First-principles data

transition-state theory on HSE06-D3(BJ)//r2SCAN+rVV10 gives tricarbonyl(trimethylenemethane)ruthenium adsorbed on a full inhibitor layer of 3-hexyne (bound by hexyne + H* → C6H11*; 2.5 per nm²) on a-HfO₂ (6.7 OH/nm²) (supercell area of 1.19 nm²) (remark: not checked against measurements; one patch of a glass that a learned potential made; with estimated vibrations) an Arrhenius parameter E_a of molecular desorption at 250 °C of 0.49 eV, a log10 of the molecular desorption rate constant in s⁻¹ at 150 °C of 11.7 and a log10 of the molecular desorption rate constant in s⁻¹ at 250 °C of 12.9.
transition-state theory on rev-vdW-DF2//r2SCAN+rVV10 predicts that MoCl5 adsorbed on a full inhibitor layer of N,N-dimethylaniline (bound by PhNMe2 → C8H10N* + ½ H2; 2.0 per nm²), less one molecule per cell, on bare W(110) surface (supercell area of 1.48 nm²) (remark: not checked against measurements; with estimated vibrations) has an Arrhenius parameter E_a of molecular desorption at 400 °C of 6.18 eV, a log10 of the molecular desorption rate constant in s⁻¹ at 250 °C of -40.9, a log10 of the molecular desorption rate constant in s⁻¹ at 400 °C of -27.6 and a log10 of the molecular desorption rate constant in s⁻¹ at 550 °C of -19.2.
transition-state theory on rev-vdW-DF2//r2SCAN+rVV10 predicts that dichlorobis(cyclopentadienyl)hafnium adsorbed on a full inhibitor layer of acetylacetone (enol) (bound by Hacac → C5H7O2* + ½ H2; 2.5 per nm²), less one molecule per cell, on bare Ru(0001) surface (supercell area of 1.57 nm²) (remark: not checked against measurements; with estimated vibrations) has an Arrhenius parameter E_a of molecular desorption at 250 °C of 0.98 eV, a log10 of the molecular desorption rate constant in s⁻¹ at 150 °C of 6.9, a log10 of the molecular desorption rate constant in s⁻¹ at 250 °C of 9.1 and a log10 of the molecular desorption rate constant in s⁻¹ at 350 °C of 10.6.
transition-state theory on optB88-vdW//r2SCAN+rVV10 gives tetrakis(dimethylamido)zirconium adsorbed on a full inhibitor layer of acetic acid (bound by AcOH → C2H3O2* + ½ H2; 5.6 per nm²), less one molecule per cell, on TiN (100), bare (supercell area of 1.78 nm²) (remark: not checked against measurements; its electronic state is in doubt; with estimated vibrations) an Arrhenius parameter E_a of molecular desorption at 250 °C of 1.31 eV, a log10 of the molecular desorption rate constant in s⁻¹ at 150 °C of 3.4, a log10 of the molecular desorption rate constant in s⁻¹ at 250 °C of 6.4 and a log10 of the molecular desorption rate constant in s⁻¹ at 350 °C of 8.4.
transition-state theory on HSE06-D3(BJ)//r2SCAN+rVV10 predicts that (2,4-dimethylpentadienyl)(ethylcyclopentadienyl)ruthenium adsorbed on a full inhibitor layer of butanal (bound by butanal → C4H8O*; 0.9 per nm²) on NH₂/NH-terminated amorphous Si₃N₄ (4.3 NH₂/nm², 4.3 NH/nm²) (supercell area of 1.16 nm²) (remark: not checked against measurements; crowded by its periodic images; one patch of a glass that a learned potential made; the slab has a lower form; with estimated vibrations) has an Arrhenius parameter E_a of molecular desorption at 250 °C of 1.05 eV, a log10 of the molecular desorption rate constant in s⁻¹ at 150 °C of 6.3, a log10 of the molecular desorption rate constant in s⁻¹ at 250 °C of 8.8 and a log10 of the molecular desorption rate constant in s⁻¹ at 350 °C of 10.4.
transition-state theory on optB88-vdW//r2SCAN+rVV10 predicts that bis(diethylamino)silane adsorbed on amorphous SiO₂ with a methylated surface, used as a model of SiOCH, having 2.8 Si-CH₃ and 1.4 OH per square nanometer (supercell area of 1.45 nm²) (remark: not checked against measurements; one patch of a glass that a learned potential made; the slab may have a lower form) has an Arrhenius parameter E_a of molecular desorption at 250 °C of 1.19 eV, a log10 of the molecular desorption rate constant in s⁻¹ at 150 °C of 5.3, a log10 of the molecular desorption rate constant in s⁻¹ at 250 °C of 8.0, a log10 of the molecular desorption rate constant in s⁻¹ at 350 °C of 9.9 and a log10 of the molecular desorption rate constant in s⁻¹ at 450 °C of 11.2.
transition-state theory on rev-vdW-DF2//r2SCAN+rVV10 gives HfCl4 adsorbed on a full inhibitor layer of ethanol (bound by EtOH + OH* → C2H5O* + H2O; 4.1 per nm²) on a-TiO₂ (4.1 OH/nm²) (supercell area of 1.46 nm²) (remark: not checked against measurements; one patch of a glass that a learned potential made; with estimated vibrations) an Arrhenius parameter E_a of molecular desorption at 250 °C of 1.45 eV, a log10 of the molecular desorption rate constant in s⁻¹ at 150 °C of 1.2, a log10 of the molecular desorption rate constant in s⁻¹ at 250 °C of 4.6 and a log10 of the molecular desorption rate constant in s⁻¹ at 350 °C of 6.8.
transition-state theory on ωB97M-V//r2SCAN+rVV10 predicts that tetrakis(dimethylamido)zirconium adsorbed on a-Al₂O₃ (7.2 OH/nm²) (supercell area of 1.11 nm²) (remark: not checked against measurements; crowded by its periodic images; includes a surface proton's move; one patch of a glass that a learned potential made; the slab has a lower form) has an Arrhenius parameter E_a of molecular desorption at 250 °C of 2.23 eV, a log10 of the molecular desorption rate constant in s⁻¹ at 150 °C of -2.7, a log10 of the molecular desorption rate constant in s⁻¹ at 250 °C of 2.4, a log10 of the molecular desorption rate constant in s⁻¹ at 350 °C of 5.8 and a log10 of the molecular desorption rate constant in s⁻¹ at 450 °C of 8.3.
transition-state theory on optB88-vdW//r2SCAN+rVV10 gives GeCl4 adsorbed on bare Si(100) slab with buckled Si–Si dimers in p(2×2) periodicity (supercell area of 1.18 nm²) (remark: not checked against measurements; a lower, reacted state exists) an Arrhenius parameter E_a of molecular desorption at 250 °C of 0.48 eV, a log10 of the molecular desorption rate constant in s⁻¹ at 150 °C of 10.0, a log10 of the molecular desorption rate constant in s⁻¹ at 250 °C of 11.1, a log10 of the molecular desorption rate constant in s⁻¹ at 350 °C of 11.8 and a log10 of the molecular desorption rate constant in s⁻¹ at 450 °C of 12.3.
transition-state theory on ωB97M-V//r2SCAN+rVV10 predicts that Ge2H6 adsorbed on a-Si₂N₂O with NH₂, OH and NH surface densities of 1.7, 3.4 and 3.4 nm⁻² (supercell area of 1.18 nm²) (remark: not checked against measurements; one patch of a glass that a learned potential made; the slab has a lower form) has an Arrhenius parameter E_a of molecular desorption at 250 °C of 0.44 eV, a log10 of the molecular desorption rate constant in s⁻¹ at 150 °C of 10.6, a log10 of the molecular desorption rate constant in s⁻¹ at 250 °C of 11.7, a log10 of the molecular desorption rate constant in s⁻¹ at 350 °C of 12.3 and a log10 of the molecular desorption rate constant in s⁻¹ at 450 °C of 12.8.
transition-state theory on HSE06-D3(BJ)//r2SCAN+rVV10 predicts that tetrakis(dimethylamido)hafnium adsorbed on a full inhibitor layer of acetic acid (bound by AcOH + OH* → C2H3O2* + H2O; 4.1 per nm²), less one molecule per cell, on amorphous MoO₃, OH coverage 4.1 nm⁻² (native MoOx model) (supercell area of 1.46 nm²) (remark: not checked against measurements; a structure isn't fully relaxed; its electronic state is in doubt; one patch of a glass that a learned potential made; the reference layer relaxed to a lower form; with estimated vibrations) has an Arrhenius parameter E_a of molecular desorption at 250 °C of 1.73 eV, a log10 of the molecular desorption rate constant in s⁻¹ at 150 °C of -0.3, a log10 of the molecular desorption rate constant in s⁻¹ at 250 °C of 3.7 and a log10 of the molecular desorption rate constant in s⁻¹ at 350 °C of 6.4.
transition-state theory on r2SCAN+rVV10 predicts that trichloro(propyl)silane adsorbed on bare Cu(111) surface (supercell area of 0.88 nm²) has an Arrhenius parameter E_a of molecular desorption at 250 °C of 0.67 eV, a log10 of the desorption prefactor of the molecularly adsorbed species in s⁻¹ at 250 °C of 17.1, a log10 of the molecular desorption rate constant in s⁻¹ at 150 °C of 9.1, a log10 of the molecular desorption rate constant in s⁻¹ at 250 °C of 10.7, a log10 of the molecular desorption rate constant in s⁻¹ at 350 °C of 11.7 and a log10 of the molecular desorption rate constant in s⁻¹ at 450 °C of 12.4.
transition-state theory on r2SCAN+rVV10 predicts that bis(ethylbenzene)molybdenum adsorbed on a full inhibitor layer of trimethoxy(propyl)silane (bound by Si(nPr)(OMe)3 → SiC5H13O2* + CH2O* + ½ H2; 2.0 per nm²) on bare Mo(110) surface (supercell area of 1.54 nm²) (remark: not checked against measurements; with estimated vibrations) has an Arrhenius parameter E_a of molecular desorption at 250 °C of 0.74 eV, a log10 of the desorption prefactor of the molecularly adsorbed species in s⁻¹ at 250 °C of 18.4, a log10 of the molecular desorption rate constant in s⁻¹ at 150 °C of 9.6, a log10 of the molecular desorption rate constant in s⁻¹ at 250 °C of 11.3 and a log10 of the molecular desorption rate constant in s⁻¹ at 350 °C of 12.5.